With HSE06 on r2SCAN geometries, we obtain for an O atom (bonded to 1 Ga and 3 Zn; 2.60 Å from the defect) at interstitial H (charge -1; as H on metal; nearest metals Ga at 1.6 Å, Zn at 1.9 Å, Zn at 2.3 Å, In at 3.0 Å and Zn at 3.2 Å) in non-crystalline In–Ga–Zn oxide with [In]:[Ga]:[Zn] = 1:1:2 (remark: such values missed their lab check; a learned potential made the glass; usually not the lowest form at this charge; includes a lasting rearrangement of the glass) a ¹⁷O QCC (C_Q) of -1.55 MHz.
With rev-vdW-DF2, we obtain for CH2C(C)O/Mo(321) a smallest bond length between C of the adsorbate and Mo of the surface of 2.09 Å, a smallest bond length between O of the adsorbate and Mo of the surface of 2.07 Å, a maximum C-C bond length within the adsorbate of 1.45 Å, a d_max(C-H) within the adsorbate of 1.10 Å and a r(C–O) within the adsorbate of 1.41 Å.
With r2SCAN+rVV10, we obtain for an N atom (bonded to N and 2 C) of gaseous 1,1-dimethylhydrazine (Me2NNH2) (isolated molecule) a N–N bond length of 1.43 Å and a length of the N–C bond of 1.45 Å.
Calculations on a boron–vacancy defect pair (B_Si–V_Si) in elemental silicon-I (charge 0, spin 1/2, about Cs symmetry, nucleus: Si with 3 Si at 2.37 to 2.47 Å, 3.7 Å from the atom with the most spin, mean of 2 alike) with PBEsol on HSE06 geometries (remark: the isotropic part lacks core polarization) yield a ²⁹Si Fermi contact term of -53.8 MHz and a ²⁹Si anisotropic hyperfine parameter b (with A∥ = a + 2b) of -3.49 MHz.
With HSE06 on r2SCAN geometries, we obtain for a Ga atom (bonded to 4 O; 3.51 Å from the defect) at interstitial H (charge -1; as H on metal; nearest metals In at 1.7 Å, In at 2.0 Å, Ga at 2.6 Å, Ga at 2.7 Å and Ga at 3.5 Å) in non-crystalline In–Ga–Zn oxide with [In]:[Ga]:[Zn] = 3:2:1 (remark: such values missed their lab check; a learned potential made the glass; usually not the lowest form at this charge) a ⁷¹Ga C_Q of -21.5 MHz.
With r2SCAN meta-GGA, we obtain for a Zn atom (bonded to 4 O; 3.67 Å from the defect) at interstitial H (charge -1; as a hydroxyl; nearest metals In at 2.6 Å, In at 2.7 Å, In at 3.0 Å, In at 3.0 Å and In at 3.1 Å) in non-crystalline In–Ga–Zn oxide with [In]:[Ga]:[Zn] = 3:1:2 (remark: such values missed their lab check; a learned potential made the glass; the structure isn't a minimum in HSE06; it may ionize in a larger cell; metals trap two of the electrons, and in HSE06 such forms are almost never as stable as charge +1; includes a lasting rearrangement of the glass) a QCC C_Q for Zn-67 of 32.1 MHz and an electric field gradient asymmetry parameter of 0.50.
With rev-vdW-DF2//r2SCAN+rVV10, we obtain for the etch step (*N)2(*NH)SiF + H2O(g) → (*N)2SiF(OH)···*NH2 (H2O adding across the Si-N back bond (to *NH); biaxially strained by -4%) on (0001)-oriented β-Si3N4 covered by NH2 and NH species at respective areal densities of 6.0 and 6.0 per nm² (1.38 nm² cell) (remark: not checked against measurements) a reactant adsorption energy (negative if bound) of -0.42 eV and an E_rxn (product minus isolated reactants) of 0.69 eV.
Calculations on Hf0.5Zr0.5O2 in the tetragonal P42/nmc structure with Ga replacing 6.25% of the cations, charge-balanced by vacancies on 1.56% of the O sites (clamped to the polar phase's (111) plane at +2% biaxial strain, in its own lowest orientation, one quasi-random Hf15Zr15Ga2O63 cell) with DFT (PBEsol) (remark: not checked against measurements; the tetragonal cell is distorted, and is tetragonal only on average) yield an average high-frequency dielectric constant ε_∞ of 5.23.